According to SevenNet-0 (machine-learned potential), MoRh6Sn (P4/mmm) has a Hill-averaged shear modulus GH of 59.37 GPa, a Young's modulus E in the Hill approximation of 164.4 GPa, an elastic stiffness coefficient c11 of 291.3 GPa, an elastic stiffness coefficient c12 of 219.2 GPa, an elastic stiffness coefficient c13 of 206.6 GPa and an elastic stiffness coefficient c33 of 292.9 GPa.

At the LDA level, Sn2Ge2SeTe3 (Pm) (remark: doubtful: it includes the strain energy of another functional's geometry) shows a formation energy per atom of -0.15 eV/atom.

According to PET-OMat-S (machine-learned potential), SrCaNi2Al6 (Amm2) has a V/N of 19.3 Å^3/atom.

According to PBEsol, LuInSn2 (P4/nmm) has a B0 of 65 GPa.